compound, symmetry, system, theory, remark, result
orthorhombic ZnCdHg, Fmmm, -, r2SCAN+rVV10, -, current spin polarization (I_maj − I_min)/(I_maj + I_min) 0.00 %; square root of the Fermi-surface average of v_F² 13.01 10⁵ m/s; minimum plasma energy ħω_p over all directions 6.90 eV; ρ_0λ 11.3 10⁻¹⁶ Ω m²; resistivity–mean free path product along the most favorable axis 9.5 10⁻¹⁶ Ω m²; ρ_0λ along the worst transport axis 13.8 10⁻¹⁶ Ω m²
monoclinic VMg2O3, C2/m, -, r2SCAN+U, without scattering by spins, "κ_L along a at 300 K (BTE, r2SCAN+U) 26.48 W/mK; lattice thermal conductivity along the b axis at 300 K (BTE, r2SCAN+U) 21.82 W/mK; κ_ph ∥ c (300 K, BTE, r2SCAN with Hubbard U) 26.36 W/mK; maximum directional κ_L at 300 K from the r2SCAN+U phonon Boltzmann transport equation 27.16 W/mK; directionally averaged isotopically pure lattice thermal conductivity κ_lat at 300 K from the Boltzmann transport equation with r²SCAN+U 25.66 W/mK"
MgZnCl4, P21/c, -, r2SCAN, -, volume 24 Å^3/atom
CaAs2O6, P-31m, -, r2SCAN, -, modulus of rigidity (G) 73 GPa; elastic modulus (E) 185 GPa
orthorhombic VSi2(112) surface, Ccce, -, r2SCAN, -, surface energy per unit area 2.1 J/m²
trigonal Al2SbTe, P-3m1, temperature: 300, "Boltzmann equation in PET-MAD, on a structure that the potential relaxed and DFT didn't", -, "off-diagonal share of the lattice thermal conductivity at 300 K in an MLIP-based BTE calculation 0.00 %; proportion of heat-carrying phonon scattering due to 4-phonon interactions at 300 K (Peierls-Boltzmann equation, machine-learning force field) 11.0 %; thermal-conductivity-weighted median phonon mean free path at 300 K from the BTE with a machine-learning interatomic potential 132.4 nm; MLIP lattice thermal conductivity in the a direction at 300 K from the phonon BTE 24.31 W/mK; κ_L along b at 300 K (BTE, MLIP) 24.31 W/mK; lattice thermal conductivity along [001] at 300 K obtained by solving the BTE with MLIP force constants 0.99 W/mK"
Ba2PtTe, Fm-3m, -, HSE06, -, calculated smallest direct gap 1.55 eV
half-Heusler TiFeTe, -, -, r2SCAN, -, net spin moment 0.0 μ_B/atom
orthorhombic HfScTe3, Imm2, -, r2SCAN, -, square root of the Fermi-surface average of v_F² 5.26 10⁵ m/s; plasma frequency for light polarized along a 3.92 eV; plasma energy along the b direction 3.41 eV; intraband plasma frequency for c-axis polarisation 2.21 eV
rhombohedral Al3PtLi2O6, R-3m, "wavelength: 633, thickness: 10", PBEsol, -, CIELAB b* -4; metric chroma (C*) 5; solar absorptance α_s (flat surface) 70 %; luminous transmittance in daylight (10 nm film) 79 %; width of the energy window where the principal components of Re ε differ in sign 1.06 eV; polarised reflectance contrast ΔR at 633 nm 1 points
full-Heusler AlTiRu2, -, -, r2SCAN, -, mean imaginary relative permittivity ε″ due to interband transitions in the 800–2500 nm range 12.5; ⟨σ_abs⟩/V over the 700–1350 nm band for a small sphere in H₂O 7.3 μm² per μm³; ⟨σ_abs⟩/V over the 400–700 nm band for a small sphere in H₂O 6.6 μm² per μm³
WMo2O6, P-31m, transition: Néel, HSE06 fit to orders, -, mean-field Néel temperature T_N from HSE06 energy mapping 2632 K; Curie-Weiss temperature from HSE06 energy mapping -3055 K; HSE06 spin-wave bandwidth from exchange constants fitted to magnetic orderings 448 meV; magnon velocity from HSE06 energy mapping 147.1 km/s
orthorhombic Al3MgAs3Te(110) surface, Pmn2_1, -, r2SCAN, -, surface energy per unit area 0.6 J/m²
LiCa5Mg9P9S, P3m1, -, HSE06, -, net spin moment 0.0 μ_B/atom
orthorhombic GaFe5, Cmmm, -, r2SCAN, -, volume 12 Å^3/atom
monoclinic Cu7La8O19, C2/c, -, r2SCAN+U, -, bulk modulus B_0 146 GPa
orthorhombic Ga2YLaO6, Pmn2_1, -, r2SCAN, -, E_form -3.0 eV per atom
rhombohedral NiMgO2, R-3m, "temperature: 300, mass of: Mg, mass: 58.7", "Boltzmann equation in r2SCAN+U, with Mg's mass set to 58.7", without scattering by spins, "average lattice thermal conductivity at 300 K (BTE, r2SCAN+U) with the atomic mass of one element changed 25.52 W/mK; maximum directional κ_lat at T = 300 K from the phonon BTE with r²SCAN+U force constants and an artificial mass for one element 26.20 W/mK; lowest directional κ_L at 300 K (r2SCAN+U, phonon BTE, one element's mass altered) 25.18 W/mK; κ_L,max/κ_L,min at 300 K with the mass of one element modified (r²SCAN+U, BTE) 1.04; directionally averaged lattice thermal conductivity of the isotopically pure crystal at 300 K from the Boltzmann transport equation using r²SCAN+U, with an altered atomic mass for one element 26.61 W/mK; a-axis phonon thermal conductivity κ_ph at T = 300 K (Boltzmann transport, r2SCAN with Hubbard U, one element's mass artificially changed) 25.18 W/mK"
NaCl-type RaO, -, temperature: 600, Boltzmann equation in r2SCAN, -, "mean relative phonon linewidth at 600 K (BTE, r2SCAN) 38.00 %"
cubic Co2FeTi(331) surface, Fm-3m, -, r2SCAN, -, surface energy per unit area 2.7 J/m²
trigonal Sn2GeTe3, P3_1, -, HSE06, -, calculated energy band gap 0.7 eV
triclinic Be2Sr8GeSi5B4O28, P1, -, r2SCAN, -, modulus of rigidity (G) 62 GPa; elastic modulus (E) 157 GPa
orthorhombic RhNbGe, Pnma, -, Boltzmann equation in r2SCAN+rVV10, "without scattering by electrons; metallic, and in good metals electrons carry most of the heat; the lattice part leaves out scattering by electrons, so may be too high", "lattice thermal conductivity anisotropy ratio κ_max/κ_min at 300 K (BTE, r2SCAN) 1.15; lowest directional κ_L at 300 K (r2SCAN, phonon BTE) 9.15 W/mK; average κ_L at 300 K (BTE, r2SCAN) 10.07 W/mK; mean phonon thermal conductivity κ_ph at 300 K and 20 nm grain size calculated using r2SCAN with van der Waals corrections 3.1 W/mK"
trigonal CaLi2O, P3m1, no spin, r2SCAN, -, density 1.53 g/cm³; atomisation energy per atom 3.54 eV per atom; electronic density of states at the Fermi level N(E_F) 0.25 per eV per atom
rhombohedral WAs6O12, R-3, -, HSE06, -, calculated smallest direct gap 3.11 eV
Ti4NbCN4, I4/mmm, -, r2SCAN, -, "electrical resistivity due to phonon scattering at 300 K in the direction of highest conductivity, calculated with r²SCAN 21.63 μΩ·cm; ratio of the largest to the smallest principal resistivity calculated with r2SCAN 1.11; electrical resistivity due to phonon scattering at 77 K, calculated with Ziman's formula and the r2SCAN functional 1.98 μΩ·cm; r2SCAN phonon-limited TCR at 300 K 0.424 % per K; Drude mean free time of electrons at 300 K from the r2SCAN functional 4.4 fs; unscreened plasma frequency ω_p from the r²SCAN functional 7.09 eV"
orthorhombic AlMo2Nb, Cmmm, -, r2SCAN, -, modulus of rigidity (G) 96 GPa; elastic modulus (E) 249 GPa
cubic Hf6MgN8, Fm-3m, -, r2SCAN, -, net spin moment 0.0 μ_B/atom
LiSrPO4, P63, -, r2SCAN, without LO-TO splitting, highest phonon wavenumber at q = 0 (without LO–TO splitting) 1101 1/cm
triclinic Sn2Ti2Cd3CaO12, P1, -, "HSE06, on the structure from HSEsol, of the electrons alone, at long wavelengths", -, refractive index from the HSE06 hybrid functional 2.155; HSE06-calculated refractive-index anisotropy Δn 0.026
tetragonal Al5Ag3Ac2, P4mm, -, r2SCAN, -, electron-phonon resistivity at 300 K 26 μΩ·cm
orthorhombic Sn3GeO8, Immm, -, r2SCAN, -, net spin moment 0.0 μ_B/atom